monoclinic Br6CrTlY (C2)
functional: HSE06
sizes of the largest moments within atomic spheres (Cr): 3.58 μB

trigonal Br9K3Mn2Sn (P-3m1)
functional: HSE06
sizes of the largest moments within atomic spheres (Mn): 4.50 μB

monoclinic CaFe4La3O12 (Pm)
functional: HSE06
sizes of the largest moments within atomic spheres (Fe): 3.86 μB

monoclinic Hf2NbSe6 (C2/m)
functional: HSE06
sizes of the largest moments within atomic spheres (Nb): 0.41 μB

monoclinic F7MnNa3 (Cm)
functional: HSE06
sizes of the largest moments within atomic spheres (Mn): 2.54 μB

monoclinic Cl12Mn5Ni (C2/m)
functional: HSE06
sizes of the largest moments within atomic spheres (Mn): 4.50 μB
sizes of the largest moments within atomic spheres (Ni): 1.70 μB

monoclinic CrLi4NbO6 (C2)
functional: HSE06
sizes of the largest moments within atomic spheres (Cr): 2.44 μB

monoclinic AsCo4P3 (Pm)
functional: HSE06
sizes of the largest moments within atomic spheres (Co): 0.87 μB

LiCrF4 (P21/c)
functional: HSE06
sizes of the largest moments within atomic spheres (Cr): 2.39 μB

BiNiSe (Pmn21)
functional: HSE06
sizes of the largest moments within atomic spheres (Ni): 1.04 μB

monoclinic F11NaTiZr2 (C2/m)
functional: HSE06
sizes of the largest moments within atomic spheres (Ti): 1.40 μB

monoclinic CCo2Ge2LaY (Cm)
functional: HSE06
sizes of the largest moments within atomic spheres (Co): 1.56 μB